Computed values

Q: What does r2SCAN give for a neutral La vacancy in La2Ir3NiP4 (P-4m2) (40-atom cell, from the pure elements)?
A: The defect formation energy is 5.0 eV.

Q: What does rVV10 give for sulfur-site chlorine (ClS) (site 2 of 3) in Ta2PdS6 (C2/m, no. 12) (1/18 substitution)?
A: The ΔE_sub is -0.1 eV.